Simulation summary

SnBeK$_{2}$Sb$_{2}$ (R3m)
functional: r²SCAN
formation energy per atom: -0.39 eV/atom

NbZrCN (P4/mmm)
functional: r²SCAN
magnetic moment per atom: 0.00 Bohr magnetons per atom